DFT results

* Sr2BiI (R-3m, #166), fixed Ca2BiI cell: GGA-PBEsol calculated band gap 0.34 eV
* Sc2InN (P63/mmc, #194), fixed Y2InN cell: vdW-DF2 calculated band gap 0.00 eV